Cu2 Sc3 Zn1 [P4/mmm] (-0.5% uniaxial strain along [110]) was studied in DFT-PBEsol, where its V/N equals 17 A^3/atom.

Within DFT-HSE06, Al1 K1 S2 [P-4m2] is found to have a formation energy from the elements of -1.2 eV atom⁻¹.

AgZr3 [I4/mmm] (on the lattice of MgZr3) was studied in r²SCAN+rVV10, where its electronic density of states near the Fermi level (within about 0.2 eV) equals 1.244 states/eV per atom and its average electron speed at the Fermi level equals 2.530 10⁵ m/s.

Within DFT-HSE06, S6 Se2 Sn3 W1 [P3m1] is found to have a calculated Eg of 0.0 eV.

Within AFQMC, K1 Na2 P1 [Immm] is found to have a cohesive energy of 2.034 eV atom⁻¹.

Within DFT-r2SCAN, C2 Ti1 V1 [R3m] is found to have a formation energy from the elements of -0.6 eV atom⁻¹.

Cd1 Mg1 O2 [I-42d] was studied in MVS, where its directional harmonic mean hole mass ⟨1/mh*⟩⁻¹ equals 1.082 m0.

Within PBEsol+DMFT, Hf1 Mo1 S8 W2 [P3m1] is found to have a highest long-lived on-site d-electron moment in the paramagnetic (PM) phase of 0.043 μB, a highest instantaneous on-site magnetic moment of the d electrons of 1.736 μB and a quasiparticle mass enhancement 1/Z of 1.002.